crystal, symmetry, case, functional, remark, result, expt.
GeVCSn, P-4m2, -, LDA, -, N(E) within ~0.2 eV of E_F 0.671 states/eV per atom; spin polarisation of the electronic states near the Fermi level 16.66 %; largest on-site spin moment 0.790 Bohr magnetons, -
HfSi3C2Ge2, Cm, -, PBE, -, N(E) within ~0.2 eV of E_F 0.126 states/eV per atom, -
zinc-blende gallium bismuthide, F-43m, -1.6% uniaxial strain along [001], MS2, "doubtful: the k-mesh, or the interpolation on it, may be too coarse", N(E) within ~0.2 eV of E_F 0.099 states/eV per atom, -
Na2CrFeF6, C2/m, -, PBE, -, N(E) within ~0.2 eV of E_F 0.437 states/eV per atom; spin polarisation of the electronic states near the Fermi level -22.99 %; largest on-site spin moment 3.285 Bohr magnetons, -
SrNi2As2, P4/nmm, -, PBE, -, N(E) within ~0.2 eV of E_F 0.641 states/eV per atom, -
TiCoCuAl, P4mm, -, LDA, -, N(E) within ~0.2 eV of E_F 0.714 states/eV per atom; average Fermi velocity 2.959 10⁵ m/s, -
niobium disulfide, -, "2D form, on the lattice of NbSe2", revPBE, -, N(E) within ~0.2 eV of E_F 1.039 states/eV per atom, -
B2 CoFe, Pm-3m, -, PBE, -, N(E) within ~0.2 eV of E_F 0.641 states/eV per atom; spin polarisation of the electronic states near the Fermi level -53.65 %; largest on-site spin moment 2.848 Bohr magnetons, ordered moment = 2.9 μB (for Fe)
AgRu3, Pm-3m, on the lattice of Ru3Rh, PBE+D3(BJ), -, N(E) within ~0.2 eV of E_F 1.353 states/eV per atom; average Fermi velocity 3.711 10⁵ m/s; spin polarisation of the electronic states near the Fermi level 20.02 %; largest on-site spin moment 0.455 Bohr magnetons, -
CuZr, R-3m, -, PBE, -, N(E) within ~0.2 eV of E_F 1.071 states/eV per atom; average Fermi velocity 3.958 10⁵ m/s, -
NbMoTe4, -, sheet, rev-vdW-DF2, -, N(E) within ~0.2 eV of E_F 0.427 states/eV per atom, -
AgCuAl2, P4mm, -3% uniaxial strain along [100], PBEsol, -, N(E) within ~0.2 eV of E_F 0.364 states/eV per atom; longitudinal stress in uniaxial tension (+) or compression (−) -3.550 GPa, -
CoNi2Cu, P2/m, -1.6% uniaxial strain along [010], PBEsol, -, N(E) within ~0.2 eV of E_F 1.298 states/eV per atom; average Fermi velocity 2.413 10⁵ m/s; spin polarisation of the electronic states near the Fermi level -71.35 %; largest on-site spin moment 1.628 Bohr magnetons; strain energy per atom 2.619 meV/atom; longitudinal stress in uniaxial tension (+) or compression (−) -4.998 GPa, -
ordered Hf0.2Ti0.8N, C2/m, -, PBEsol, -, N(E) within ~0.2 eV of E_F 0.401 states/eV per atom, -
CoAg2Cu, R3m, "-3% uniaxial strain along [0001], other dimensions held", LDA, -, N(E) within ~0.2 eV of E_F 0.776 states/eV per atom; average Fermi velocity 3.857 10⁵ m/s; spin polarisation of the electronic states near the Fermi level -61.02 %; largest on-site spin moment 1.493 Bohr magnetons; strain energy per atom 10.99 meV/atom; longitudinal stress in uniaxial tension (+) or compression (−) -9.108 GPa, -
CoAg, Cmmm, -, PBEsol, -, N(E) within ~0.2 eV of E_F 1.150 states/eV per atom; average Fermi velocity 3.161 10⁵ m/s; spin polarisation of the electronic states near the Fermi level -74.87 %; largest on-site spin moment 1.839 Bohr magnetons, -
Ga3PNSb, Imm2, -, PBE+D4, -, N(E) within ~0.2 eV of E_F 0.204 states/eV per atom, -
Pd, Fm-3m, -, PW91, -, N(E) within ~0.2 eV of E_F 2.232 states/eV per atom; average Fermi velocity 2.706 10⁵ m/s; isotropic shear modulus μ (Hill approximation) 40.96 GPa; Young's modulus (Voigt–Reuss–Hill average) 113.9 GPa; C11 201.3 GPa; C12 158.2 GPa, "shear modulus = 43 GPa (polycrystal), Young's modulus = 123 GPa (polycrystal, conventional grain size), C11 = 234 GPa, C12 = 174.15 GPa (single crystal, 220 K)"
ReMoO6, P4mm, -, PBE, -, N(E) within ~0.2 eV of E_F 0.178 states/eV per atom; isotropic shear modulus μ (Hill approximation) 92.26 GPa; Young's modulus (Voigt–Reuss–Hill average) 236.0 GPa; C11 344.0 GPa; C12 210.4 GPa; C13 103.1 GPa, -
diiridium phosphide, Fm-3m, -, PBEsol, -, N(E) within ~0.2 eV of E_F 0.303 states/eV per atom; average Fermi velocity 9.796 10⁵ m/s; isotropic shear modulus μ (Hill approximation) 104.5 GPa; Young's modulus (Voigt–Reuss–Hill average) 281.6 GPa; C11 632.5 GPa; C12 145.4 GPa, -
Ni3Zn3Ge2, Pmm2, +3.38% shear strain between [001] and [010], PBEsol, -, N(E) within ~0.2 eV of E_F 0.388 states/eV per atom; strain energy per atom 2.224 meV/atom; shearing stress 1.638 GPa, -
HfV2C2Si, P3m1, -1.2% biaxial strain in the (0001) plane, AM05, -, N(E) within ~0.2 eV of E_F 0.675 states/eV per atom, -
LiFeP, P4/nmm, -3% uniaxial strain along [001], rSCAN, -, N(E) within ~0.2 eV of E_F 0.464 states/eV per atom, -
ZrCrN2, P4/mmm, +0.75% biaxial strain in the (001) plane, PBEsol, -, N(E) within ~0.2 eV of E_F 0.359 states/eV per atom; average Fermi velocity 5.702 10⁵ m/s; spin polarisation of the electronic states near the Fermi level 19.16 %; largest on-site spin moment 2.566 Bohr magnetons; strain energy per atom 1.882 meV/atom; mean in-plane stress σ_∥ (positive = tensile) 4.356 GPa, -